According to r²SCAN, orthorhombic Hf3Si3P8 (space group Imm2) has a density of states within about 0.4 eV of the Fermi energy of 0.265 states/eV per atom. According to GGA-PBE, a (110)-oriented tetragonal SnIrO4 surface (space group I41md) (6.9-Å-thick slab) has a work function Φ of 6.3 eV. According to GGA-PBE, a neutral Zn_Te center in cubic ZnTe (32-atom supercell) (remark: doubtful: the moment doesn't fit the electron count, so bands are partly filled on this k-mesh) has a theoretical widest DOS gap near the Fermi level EF of 0.800 eV and a theoretical energy gap between occupied and unoccupied states of 0.000 eV. As measured, undoped ZnTe (F-43m) has a band gap of 2.26 eV (bulk). According to GGA-PBE, a (100)-oriented orthorhombic IrNiGe2 surface (space group Pmn21) (5.4-Å-thick slab) has a surface energy of 1.5 J m⁻². According to GGA-PBEsol, a (0001)-oriented rhombohedral ordered Sn0.5Ge0.5 surface (space group R-3m) (14.4 Å layer with hydrogen surface passivation) has a theoretical bandgap of 0.0 eV. At the SevenNet-l3i5 (machine-learned potential) level, tetragonal Mg8O7N (space group I4/mmm) (well-separated dopants) shows a defect–defect interaction energy (negative if attractive) of 0.409 eV. At the PBE+D3(BJ) level, TiVTe4 (space group P2/m) shows an average interlayer spacing of 6.340 Å. According to GGA-PBE, monoclinic ZnSiO3 (space group C2/m) has a lattice parameter along the a axis of 11.04 Å, a b lattice parameter of 2.805 Å and a length of lattice vector c of 7.630 Å.